Calculated properties

formula; space group; system; lab value; functional; remark; ΔHf [eV/atom]
Zr10AlGaPb6; P-31m, trigonal; -; -; LAK; doubtful: it includes the strain energy of another functional's geometry; -0.33
WRuSi4; C2/m; -; -; r2SCAN; doubtful: it includes the strain energy of another functional's geometry; -0.24
TiP; P63/mmc, hexagonal; -; formation enthalpy -283 kJ/mol (hexagonal, 298 K); MACE-MPA-0 (machine-learned potential); -; -1.18
CdZn5S5Te; P3m1, trigonal; -; -; PW91; doubtful: it includes the strain energy of another functional's geometry; -0.69
InGa3Al4N8; Pm, monoclinic; -; -; PET-MAD-S 1.6 (machine-learned potential); -; -1.06
CuAlSb4O12; P2/m, monoclinic; -; -; SevenNet-l3i5 (machine-learned potential); -; -1.39
SnGe15; P3m1; -; -; PBE; doubtful: it includes the strain energy of another functional's geometry; 0.06
Ge5Si7; Pmm2, orthorhombic; -; -; AM05; doubtful: it includes the strain energy of another functional's geometry; 0.02
1T-CrTe2; -; -; -; LDA; doubtful: it includes the strain energy of another functional's geometry; -0.12
NaYBi6; P4/mmm; -; -; PBEsol; -; -0.29
AgAsSe2; R-3m, rhombohedral; -; AgAsSe2 (phase not stated): formation enthalpy -54.4 kJ/mol (298 K, EMF); LDA; -; -0.10
Ga5AlAs6; Pmm2, orthorhombic; -; -; PET-OMAD-S (machine-learned potential); -; -0.33
AlB2-type HfB2; -; -; formation enthalpy -80 kcal/mol (298 K); vdW-DF-cx; -; -1.09
ordered WS1.25Se0.75; Pm, monoclinic; Pm-type order, 45% pairs of dissimilar atoms; -; r²SCAN+rVV10; doubtful: it includes the strain energy of another functional's geometry; -0.82
MgGeZn2O4; P3m1; -; -; LDA; -; -1.78
La2MnTiS6; Fm-3m, cubic; -; -; PBEsol; -; -1.46
CdBe3Se2Te2; Pm, monoclinic; -; -; PBEsol; -; -0.48
HfZr2N3; I4/mmm, tetragonal; -; -; MACE-MPA-0 (machine-learned potential); -; -1.77
ordered CdSe0.5Te0.5; Pmc21, orthorhombic; -; -; PBEsol; -; -0.46
AlCoPtNi; Pmmm, orthorhombic; -; -; MS2; doubtful: it includes the strain energy of another functional's geometry; -0.54
RhPt2Pd2Au3; P2/m, monoclinic; -; -; PET-OMat-S (machine-learned potential); -; 0.00
Sc3InN4; C2/m; -; -; PBE; -; -1.39
CuZn4O5; I-4m2, tetragonal; -; -; r2SCAN; -; -1.41
PbHg5S2Se4; Cm, monoclinic; -; -; LDA; doubtful: it includes the strain energy of another functional's geometry; -0.22
W3MoGeSi7; Cm, monoclinic; -; -; LDA; doubtful: it includes the strain energy of another functional's geometry; -0.41
NbBiCl; R3m, rhombohedral; -; -; PBE+D3(BJ); -; -0.46
Rb5PI2; P4/mmm, tetragonal; -; -; PET-MAD-S 1.6 (machine-learned potential); doubtful: it relaxed to a cell whose proportions differ from the given one's by over 8%; -0.90
Sr2ZrRuO6; I4/m, tetragonal; -; -; PBE; -; -2.55
Ba2BiTaO6; P4/mmm, tetragonal; -; -; PBE; -; -2.37
Pb2ZrSnO6; Pmm2, orthorhombic; -; -; r2SCAN; -; -2.14
CsRbSnCl6; F-43m, cubic; -; -; PET-OMat-S (machine-learned potential); -; -1.70
TlSe-type TlInS2; -; -; -; PBEsol; -; -0.52